Compound & Symmetry & Theory & Volume [Å³ per atom] \\
\hline
SrHfN₂ & P4/nmm & PET-OMat-S (machine-learned potential) & 17 \\
BaPdCuAl & R3m & PET-OMat-S (machine-learned potential) & 24 \\
ZrIr₂As₂ & I4/mmm & DFT (PBEsol) & 17 \\
YLiSTe & R3̄m & vdW-DF2 & 27 \\